{"formula": "(NO)(PF6)", "sg": "P1", "case": "element: O, hole: whole", "xc": "r2SCAN, with a whole hole", "position of the first maximum in the first derivative of the full-core-hole O K-edge XAS spectrum [eV]": 535.1, "position of the first O K-edge XANES peak (full core hole) [eV]": 535.4, "absorption cross-section at the first O K-edge peak with a full core hole [Mb]": 7.618, "O K-edge XAS energy at maximum intensity, E_max (FCH) [eV]": 535.4}
{"formula": "SbNOF6", "sg": "P-1", "case": "element: O, hole: whole", "xc": "r2SCAN, with a whole hole", "position of the first maximum in the first derivative of the full-core-hole O K-edge XAS spectrum [eV]": 535.0, "position of the first O K-edge XANES peak (full core hole) [eV]": 535.4, "absorption cross-section at the first O K-edge peak with a full core hole [Mb]": 7.469, "O K-edge XAS energy at maximum intensity, E_max (FCH) [eV]": 535.4}
{"formula": "layered CoLiO2", "sg": "R-3m", "case": "element: O, hole: whole", "xc": "r2SCAN, with a whole hole", "position of the first maximum in the first derivative of the full-core-hole O K-edge XAS spectrum [eV]": 530.7, "position of the first O K-edge XANES peak (full core hole) [eV]": 531.1, "absorption cross-section at the first O K-edge peak with a full core hole [Mb]": 1.624, "O K-edge XAS energy at maximum intensity, E_max (FCH) [eV]": 531.1}
{"formula": "ordered Ta0.5Nb0.5O", "sg": "R-3m", "case": "element: O, hole: whole", "xc": "r2SCAN, with a whole hole", "position of the first maximum in the first derivative of the full-core-hole O K-edge XAS spectrum [eV]": 532.0, "position of the first O K-edge XANES peak (full core hole) [eV]": 532.6, "absorption cross-section at the first O K-edge peak with a full core hole [Mb]": 0.841, "O K-edge XAS energy at maximum intensity, E_max (FCH) [eV]": 538.1}
{"formula": "Cu3VO4", "sg": "I-42m", "case": "element: O, hole: whole", "xc": "r2SCAN, with a whole hole", "position of the first maximum in the first derivative of the full-core-hole O K-edge XAS spectrum [eV]": 531.0, "position of the first O K-edge XANES peak (full core hole) [eV]": 531.5, "absorption cross-section at the first O K-edge peak with a full core hole [Mb]": 0.840, "O K-edge XAS energy at maximum intensity, E_max (FCH) [eV]": 532.7}
{"formula": "FO2Y", "sg": "P-6m2", "case": "element: O, hole: whole", "xc": "r2SCAN, with a whole hole", "position of the first maximum in the first derivative of the full-core-hole O K-edge XAS spectrum [eV]": 531.6, "position of the first O K-edge XANES peak (full core hole) [eV]": 532.0, "absorption cross-section at the first O K-edge peak with a full core hole [Mb]": 4.880, "O K-edge XAS energy at maximum intensity, E_max (FCH) [eV]": 532.0}
{"formula": "F7OP", "sg": "P-1", "case": "element: O, hole: whole", "xc": "r2SCAN, with a whole hole", "position of the first maximum in the first derivative of the full-core-hole O K-edge XAS spectrum [eV]": 533.9, "position of the first O K-edge XANES peak (full core hole) [eV]": 534.3, "absorption cross-section at the first O K-edge peak with a full core hole [Mb]": 11.710, "O K-edge XAS energy at maximum intensity, E_max (FCH) [eV]": 534.3}